Computed values

Calculations on c-Si (Fd-3m) at a substitutional Ga doping level of 3.9×10²⁰ cm⁻³ (atomic fraction 0.781%) (periodically repeated neutral dopants, lattice constants fixed at the undoped r2SCAN values) with r²SCAN yield a mean linear eigenstrain of the cell of 0.036 % and a Δa/a per unit doping concentration of 0.93 Å³.
With r2SCAN+rVV10, we obtain for Ta-substituted 2H-WS2 (P63/mmc, 3.12% of W replaced, N_Ta = 5.7×10²⁰ cm⁻³) (neutral impurities arranged periodically in the bulk layered host, at the pure host's r2SCAN+rVV10 lattice constants) (remark: not checked against measurements) a mean linear eigenstrain of the cell of -0.067 %, a lattice strain Δc/c₀ at zero stress of -0.677 %, an eigenstrain perpendicular to the c axis of 0.238 %, a Δa/a per unit doping concentration of -1.16 Å³ and a calculated energy gap change attributable purely to doping-induced lattice strain of -0.038 eV.
Calculations on niobium-doped 2H-WSe2 (P63/mmc) at a doping concentration of 2.0×10²¹ cm⁻³ (12.5% of W sites) (neutral impurities arranged periodically in the bulk layered host, at the pure host's r2SCAN+rVV10 lattice constants) with r2SCAN+rVV10 (remark: not checked against measurements; rough, as the carriers share unlike valleys) yield a mean linear eigenstrain of the cell of 0.138 %, a lattice strain Δc/c₀ at zero stress of -0.952 %, an eigenstrain perpendicular to the c axis of 0.683 %, a Δa/a per unit doping concentration of 0.69 Å³ and a calculated energy gap change attributable purely to doping-induced lattice strain of -0.052 eV.
With r²SCAN, we obtain for Si3Ge:Al (P-4m2, [Al] = 3.8×10²⁰ cm⁻³, 3.12% of Ge sites) (chemically ordered alloy, periodic neutral impurities, r2SCAN lattice of the undoped host) (remark: not checked against measurements) a mean linear eigenstrain of the cell of 0.041 %, a lattice strain Δc/c₀ at zero stress of 0.084 %, an eigenstrain perpendicular to the c axis of 0.020 %, a Δa/a per unit doping concentration of 1.09 Å³ and a calculated energy gap change attributable purely to doping-induced lattice strain of -0.001 eV.
With r²SCAN, we obtain for Nb-substituted SnO2 (P42/mnm, Sn-site dopant fraction x = 6.25%, N_Nb = 1.7×10²¹ cm⁻³) (periodically repeated neutral dopants, lattice constants fixed at the undoped r2SCAN values) (remark: not checked against measurements) a mean linear eigenstrain of the cell of 0.065 %, a lattice strain Δc/c₀ at zero stress of 0.253 %, an eigenstrain perpendicular to the c axis of -0.029 %, a Δa/a per unit doping concentration of 0.38 Å³ and a calculated energy gap change attributable purely to doping-induced lattice strain of -0.030 eV.
Calculations on InP (F-43m) at 6.25% Ge occupancy of the In site (1.2×10²¹ Ge atoms per cm³) (host at its undoped r2SCAN+rVV10 lattice constants, with regularly spaced neutral dopants) with r²SCAN (remark: not checked against measurements) yield a mean linear eigenstrain of the cell of -0.163 %, a Δa/a per unit doping concentration of -1.33 Å³ and a calculated energy gap change attributable purely to doping-induced lattice strain of 0.029 eV.
With r2SCAN+rVV10, we obtain for bromine-doped 2H-MoS2 (P63/mmc) at a doping concentration of 2.3×10²¹ cm⁻³ (6.25% of S sites) (neutral impurities arranged periodically in the bulk layered host, at the pure host's r2SCAN+rVV10 lattice constants) (remark: not checked against measurements) a mean linear eigenstrain of the cell of 0.426 %, a lattice strain Δc/c₀ at zero stress of 0.726 %, an eigenstrain perpendicular to the c axis of 0.277 %, a Δa/a per unit doping concentration of 1.85 Å³ and a calculated energy gap change attributable purely to doping-induced lattice strain of 0.034 eV.
With r²SCAN, we obtain for heavily doped InGaZnO4 (R3m) in which 1.4×10²¹ hydrogen atoms per cm³ replace 2.78% of the oxygen atoms (crystal with Ga and Zn in separate layers, periodic array of neutral dopants, site beside 1 Ga and 3 Zn, at the undoped r2SCAN lattice, site symmetry m) (remark: not checked against measurements) a mean linear eigenstrain of the cell of 0.147 %, a lattice strain Δc/c₀ at zero stress of 0.598 %, an eigenstrain perpendicular to the c axis of -0.079 %, a Δa/a per unit doping concentration of 1.08 Å³ and a calculated energy gap change attributable purely to doping-induced lattice strain of -0.028 eV.
With r²SCAN, we obtain for Si3Ge:C (P-4m2, [C] = 3.8×10²⁰ cm⁻³, 3.12% of Ge sites) (chemically ordered alloy, periodic neutral impurities, r2SCAN lattice of the undoped host) (remark: not checked against measurements) a mean linear eigenstrain of the cell of -0.340 %, a lattice strain Δc/c₀ at zero stress of -0.352 %, an eigenstrain perpendicular to the c axis of -0.333 %, a Δa/a per unit doping concentration of -9.01 Å³ and a calculated energy gap change attributable purely to doping-induced lattice strain of -0.022 eV.
Calculations on ZnO (P63mc) with Si on 1.39% of the Zn sites (5.9×10²⁰ cm⁻³) (periodic array of neutral dopants, at the undoped r2SCAN lattice) with r²SCAN (remark: not checked against measurements) yield a mean linear eigenstrain of the cell of 0.063 %, a lattice strain Δc/c₀ at zero stress of 0.153 %, an eigenstrain perpendicular to the c axis of 0.018 %, a Δa/a per unit doping concentration of 1.08 Å³ and a calculated energy gap change attributable purely to doping-induced lattice strain of -0.004 eV.
With r²SCAN, we obtain for c-Ge (Fd-3m) at a substitutional C doping level of 8.1×10²⁰ cm⁻³ (atomic fraction 1.85%) (periodically repeated neutral dopants, lattice constants fixed at the undoped r2SCAN values) a mean linear eigenstrain of the cell of -0.651 % and a Δa/a per unit doping concentration of -8.04 Å³.
Calculations on a 3C-SiC crystal (F-43m) with 1.5×10²¹ arsenic atoms per cubic centimeter incorporated on 3.12% of its carbon sites (periodically repeated neutral dopants, lattice constants fixed at the undoped r2SCAN values) with r²SCAN (remark: not checked against measurements) yield a mean linear eigenstrain of the cell of 0.748 %, a Δa/a per unit doping concentration of 4.95 Å³ and a calculated energy gap change attributable purely to doping-induced lattice strain of 0.015 eV.
Calculations on a 3C-SiC crystal (F-43m) with 1.5×10²¹ boron atoms per cubic centimeter incorporated on 3.12% of its carbon sites (periodically repeated neutral dopants, lattice constants fixed at the undoped r2SCAN values) with r²SCAN (remark: not checked against measurements) yield a mean linear eigenstrain of the cell of 0.246 %, a Δa/a per unit doping concentration of 1.63 Å³ and a calculated energy gap change attributable purely to doping-induced lattice strain of 0.005 eV.
Calculations on heavily doped InP (F-43m) with 3.7% substitution of P by Te ([Te] = 7.3×10²⁰ cm⁻³) (host at its undoped r2SCAN+rVV10 lattice constants, with regularly spaced neutral dopants) with r²SCAN (remark: not checked against measurements; rough, as the carriers share unlike valleys) yield a mean linear eigenstrain of the cell of 0.618 %, a Δa/a per unit doping concentration of 8.51 Å³ and a calculated energy gap change attributable purely to doping-induced lattice strain of -0.108 eV.
Calculations on InAs (F-43m) at 6.25% C occupancy of the In site (1.1×10²¹ C atoms per cm³) (host at its undoped r2SCAN+rVV10 lattice constants, with regularly spaced neutral dopants) with r²SCAN (remark: not checked against measurements) yield a mean linear eigenstrain of the cell of -1.192 %, a Δa/a per unit doping concentration of -10.73 Å³ and a calculated energy gap change attributable purely to doping-induced lattice strain of 0.196 eV.
Calculations on InP (F-43m) at 6.25% C occupancy of the P site (1.2×10²¹ C atoms per cm³) (host at its undoped r2SCAN+rVV10 lattice constants, with regularly spaced neutral dopants) with r²SCAN (remark: not checked against measurements) yield a mean linear eigenstrain of the cell of -0.871 %, a Δa/a per unit doping concentration of -7.10 Å³ and a calculated energy gap change attributable purely to doping-induced lattice strain of 0.153 eV.
With r²SCAN, we obtain for 3C-SiC (F-43m) with Al on 6.25% of the C sites (3.0×10²¹ cm⁻³) (periodic array of neutral dopants, at the undoped r2SCAN lattice) (remark: not checked against measurements) a mean linear eigenstrain of the cell of 1.877 %, a Δa/a per unit doping concentration of 6.21 Å³ and a calculated energy gap change attributable purely to doping-induced lattice strain of 0.037 eV.
With r²SCAN, we obtain for B-substituted diamond (Fd-3m, B/(B+C) = 1.56%, B content 2.8×10²¹ cm⁻³) (periodically repeated neutral dopants, lattice constants fixed at the undoped r2SCAN values) a mean linear eigenstrain of the cell of 0.161 % and a Δa/a per unit doping concentration of 0.58 Å³.
With r²SCAN, we obtain for c-Si (Fd-3m) at a substitutional As doping level of 2.3×10²⁰ cm⁻³ (atomic fraction 0.463%) (periodically repeated neutral dopants, lattice constants fixed at the undoped r2SCAN values) a mean linear eigenstrain of the cell of -0.002 % and a Δa/a per unit doping concentration of -0.09 Å³.
Calculations on GaN:Se (P63mc, [Se] = 1.2×10²¹ cm⁻³, 2.78% of N sites) (periodically repeated neutral dopants, lattice constants fixed at the undoped r2SCAN values) with r²SCAN (remark: not checked against measurements) yield a mean linear eigenstrain of the cell of 0.863 %, a lattice strain Δc/c₀ at zero stress of 0.975 %, an eigenstrain perpendicular to the c axis of 0.808 %, a Δa/a per unit doping concentration of 7.07 Å³ and a calculated energy gap change attributable purely to doping-induced lattice strain of -0.179 eV.
With r²SCAN, we obtain for heavily doped InGaZnO4 (R3m) in which 1.4×10²¹ calcium atoms per cm³ replace 11.1% of the zinc atoms (crystal with layered Ga/Zn ordering, ordered array of neutral dopants, undoped r2SCAN cell) (remark: not checked against measurements) a mean linear eigenstrain of the cell of 0.402 %, a lattice strain Δc/c₀ at zero stress of 0.639 %, an eigenstrain perpendicular to the c axis of 0.283 %, a Δa/a per unit doping concentration of 2.95 Å³ and a calculated energy gap change attributable purely to doping-induced lattice strain of -0.053 eV.
With r²SCAN, we obtain for Te-substituted Ge (Fd-3m, dopant site fraction 3.12%, dopant density 1.4×10²¹ cm⁻³) (periodically repeated neutral dopants, lattice constants fixed at the undoped r2SCAN values) (remark: rough, as the carriers share unlike valleys) a mean linear eigenstrain of the cell of 0.950 % and a Δa/a per unit doping concentration of 6.95 Å³.
Calculations on β-Ga2O3 (C2/m) with Nb on 2.5% of the Ga sites (9.5×10²⁰ cm⁻³) (periodic array of neutral dopants, site beside 6 O, at the undoped r2SCAN lattice, site symmetry m) with r²SCAN (remark: not checked against measurements) yield a mean linear eigenstrain of the cell of 0.371 %, a lattice strain along a if the cell were freed of 0.307 %, a lattice strain along b if the cell were freed of 0.482 %, a lattice strain normal to a and b if the cell were freed of 0.325 %, a Δa/a per unit doping concentration of 3.90 Å³ and a calculated energy gap change attributable purely to doping-induced lattice strain of -0.088 eV.
Calculations on heavily doped SiGe (F-43m) with 3.12% substitution of Ge by N ([N] = 7.3×10²⁰ cm⁻³) (atomically ordered alloy, regular array of charge-neutral dopants, local symmetry 3m, undoped lattice constants from r2SCAN) with r²SCAN (remark: not checked against measurements) yield a mean linear eigenstrain of the cell of -0.476 %, a Δa/a per unit doping concentration of -6.50 Å³ and a calculated energy gap change attributable purely to doping-induced lattice strain of -0.022 eV.